First-principles data

Formula & Space group & System & Method & Remark & Result & observed \\
\hline
cobalt platinum palladium silicide CoPtPd$_2$Si$_5$ & P3m1, no. 156 & -1.5% axial strain in the [0001] direction & rev-vdW-DF2 & - & density of states within about 0.2 eV of the Fermi energy 0.394 states/eV per atom & - \\
Ti-Ag-Ga compound TiAgGa & P6$_3$/mmc, no. 194 & biaxially strained by +1.5% in the (0001) plane & SCAN & - & density of states within about 0.2 eV of the Fermi energy 0.837 states/eV per atom & - \\
tantalum cobalt nickel silicide Ta$_2$CoNiSi$_4$ & Pm, no. 6 & - & r2SCAN & - & density of states within about 0.2 eV of the Fermi energy 0.381 states/eV per atom & - \\
Ta2Mn3Al & Cmmm & +1.2% biaxial strain in the (001) plane & PBEsol & - & density of states within about 0.2 eV of the Fermi energy 0.744 states/eV per atom; spin polarization near the Fermi level -74.49 %; largest local spin magnetic moment μ$_{spin}$ 0.818 μ_B; total energy per atom referenced to zero strain 4.774 meV per atom; average in-plane stress (tensile positive) 4.802 GPa & - \\
Ti-Pt-Li compound TiPt$_3$Li$_2$ & Cmmm, no. 65 & - & HISS+SOC & - & density of states within about 0.2 eV of the Fermi energy 0.224 states/eV per atom & - \\
Mo-Co compound Mo$_2$Co & I4/mcm, no. 140 & -2.25% strain along [110], no Poisson relaxation & HSE06 & - & density of states within about 0.2 eV of the Fermi energy 0.740 states/eV per atom & - \\
lanthanum bismuth sulfide LaBiS & P4/nmm, no. 129 & - & LAK & doubtful: the k-mesh, or the interpolation on it, may be too coarse & density of states within about 0.2 eV of the Fermi energy 0.065 states/eV per atom & - \\
MgPt4PdSb & P4/mmm & -1.5% biaxial strain in the (001) plane & r2SCAN & - & density of states within about 0.2 eV of the Fermi energy 0.335 states/eV per atom; total energy per atom referenced to zero strain 5.414 meV per atom; average in-plane stress (tensile positive) -3.494 GPa & - \\
calcium gold antimonide Ca$_4$Au$_3$Sb & I4/mmm, no. 139 & - & PBEsol & - & density of states within about 0.2 eV of the Fermi energy 0.452 states/eV per atom; arithmetic mean of the Voigt and Reuss shear moduli 27.55 GPa; Young's modulus E in the Hill approximation 70.72 GPa; C$_{11}$ 89.36 GPa; C$_{12}$ 38.46 GPa; C$_{13}$ 36.94 GPa & - \\
ZrNi5Ag2 & I4/mmm & - & WC & - & density of states within about 0.2 eV of the Fermi energy 0.614 states/eV per atom & - \\
La-Pd-Ag compound La$_4$PdAg$_3$ & Pmm2, no. 25 & biaxially strained by -1.5% in the (001) plane & r2SCAN & - & density of states within about 0.2 eV of the Fermi energy 0.870 states/eV per atom; total energy per atom referenced to zero strain 1.407 meV per atom; average in-plane stress (tensile positive) -0.572 GPa & - \\
rhodium palladium arsenide RhPdAs & P4/nmm, no. 129 & +0.8% axial strain in the [100] direction & vdW-DF-cx & - & density of states within about 0.2 eV of the Fermi energy 0.148 states/eV per atom & - \\
niobium tungsten molybdenum selenide NbWMoSe$_6$ & Cm, no. 8 & - & optB86b-vdW & - & density of states within about 0.2 eV of the Fermi energy 0.422 states/eV per atom & - \\
copper tin germanide Cu$_6$SnGe & P4/mmm, no. 123 & - & PBEsol & - & density of states within about 0.2 eV of the Fermi energy 0.315 states/eV per atom; arithmetic mean of the Voigt and Reuss shear moduli 45.47 GPa; Young's modulus E in the Hill approximation 123.0 GPa; C$_{11}$ 186.8 GPa; C$_{12}$ 110.6 GPa; C$_{13}$ 117.3 GPa & - \\
hexagonal TaB$_2$ & - & biaxially strained by +1.5% in the (10$\bar{1}$0) plane & PBEsol & - & density of states within about 0.2 eV of the Fermi energy 0.345 states/eV per atom; Fermi-surface average of v$_F$ 8.558 10⁵ m/s; total energy per atom referenced to zero strain 7.989 meV per atom; average in-plane stress (tensile positive) 9.294 GPa & - \\
americium oxide AmO$_2$ & P4$_2$/mnm, no. 136 & - & PBEsol+SOC & doubtful & density of states within about 0.2 eV of the Fermi energy 0.930 states/eV per atom & - \\
rock-salt ErP & - & biaxially strained by +3.6% in the (110) plane & r2SCAN & not the ground state & density of states within about 0.2 eV of the Fermi energy 1.975 states/eV per atom; Fermi-surface average of v$_F$ 0.501 10⁵ m/s; spin polarization near the Fermi level -95.53 %; largest local spin magnetic moment μ$_{spin}$ 2.866 μ_B; average in-plane stress (tensile positive) 6.383 GPa & unstrained ErP (Fm-3m): ordered moment 5.7 μB (for Er) \\
Cr$_2$Ti$_3$C$_2$N$_3$ & I4mm, no. 107 & at 8 gigapascals & LDA & - & density of states within about 0.2 eV of the Fermi energy 0.514 states/eV per atom; spin polarization near the Fermi level 8.29 %; largest local spin magnetic moment μ$_{spin}$ 2.054 μ_B & - \\
Sc-Zn-In compound Sc$_2$Zn$_5$In & Amm2, no. 38 & - & PBEsol & - & density of states within about 0.2 eV of the Fermi energy 0.467 states/eV per atom & - \\
alpha-SnO & P4/nmm, no. 129 & - & HSE06+D3(BJ) & - & density of states within about 0.2 eV of the Fermi energy 0.034 states/eV per atom & - \\
rubidium lithium oxide RbLiO$_6$ & C2/m, no. 12 & - & PBEsol & - & density of states within about 0.2 eV of the Fermi energy 1.341 states/eV per atom & - \\
silver copper selenide Ag$_3$CuSe$_2$ & R32, no. 155 & biaxially strained by -1.5% in the (11$\bar{2}$0) plane & LDA & - & density of states within about 0.2 eV of the Fermi energy 0.049 states/eV per atom; total energy per atom referenced to zero strain 3.078 meV per atom; average in-plane stress (tensile positive) -1.724 GPa & - \\
molybdenum gallium carbide Mo$_2$GaC & P$\bar{6}$m2, no. 187 & strained +2.25% in shear between [1$\bar{1}$00] and [11$\bar{2}$0] & LAK & doubtful: the average over energy may be far from the value at the Fermi level itself, and can even change the other way & density of states within about 0.2 eV of the Fermi energy 0.546 states/eV per atom & - \\
BaAg2InSe4 & I-42m & - & MS0 & - & density of states within about 0.2 eV of the Fermi energy 0.311 states/eV per atom & - \\
Al$_3$InN$_2$As$_2$ & Cm, no. 8 & at 6 gigapascals & mBEEF & doubtful: the average over energy may be far from the value at the Fermi level itself, and can even change the other way & density of states within about 0.2 eV of the Fermi energy 0.039 states/eV per atom & - \\
PdNb2Se6 & C2/m & -1.5% biaxial strain in the (100) plane & r2SCAN+D3(BJ) & - & density of states within about 0.2 eV of the Fermi energy 0.161 states/eV per atom; total energy per atom referenced to zero strain 3.626 meV per atom; average in-plane stress (tensile positive) -1.788 GPa & - \\
Au-Ni compound Au$_5$Ni$_4$ & C2/m, no. 12 & - & mBEEF & - & density of states within about 0.2 eV of the Fermi energy 0.824 states/eV per atom; largest local spin magnetic moment μ$_{spin}$ 0.682 μ_B & - \\
Ru-Ni-Pt-Ga compound RuNiPtGa & F$\bar{4}$3m, no. 216 & constrained to the RuNiPtAl lattice & PBEsol & - & density of states within about 0.2 eV of the Fermi energy 1.450 states/eV per atom; Fermi-surface average of v$_F$ 1.663 10⁵ m/s; largest local spin magnetic moment μ$_{spin}$ 0.000 μ_B & - \\
Pd-Ni-Sn compound Pd$_2$NiSn$_4$ & R$\bar{3}$m, no. 166 & +4.5% axial strain in the [1$\bar{1}$00] direction & HISS & - & density of states within about 0.2 eV of the Fermi energy 0.272 states/eV per atom; total energy per atom referenced to zero strain 7.485 meV per atom; uniaxial stress σ (positive in tension) 2.830 GPa & - \\
ZrCo5 & F-43m & - & PBEsol & - & density of states within about 0.2 eV of the Fermi energy 1.263 states/eV per atom; spin polarization near the Fermi level -71.27 %; arithmetic mean of the Voigt and Reuss shear moduli 82.35 GPa; Young's modulus E in the Hill approximation 218.3 GPa; C$_{11}$ 304.2 GPa; C$_{12}$ 160.7 GPa & - \\
Mg-Pd-In compound Mg$_5$PdIn & P4/mmm, no. 123 & - & LDA & - & density of states within about 0.2 eV of the Fermi energy 0.353 states/eV per atom & - \\
UPS & P4/nmm & - & AM05+U+SOC & - & density of states within about 0.2 eV of the Fermi energy 0.384 states/eV per atom; largest local spin magnetic moment μ$_{spin}$ 1.412 μ_B; maximum magnitude of the site-projected orbital moment 3.265 μ_B & ordered moment 1.6 μB (ZrSiS type, for U) \\